First-principles data

Mn3Co2PtNi2 [Fmm2]
functional: DFT-HSE06
net magnetic moment: 0.00 μB per atom

Fe2Ta3W [P4/mmm]
functional: AM05
density of states within about 0.2 eV of the Fermi level: 0.798 states/eV per atom
spin polarisation near the Fermi level: 31.54 %
largest spin moment on one atom: 0.838 μB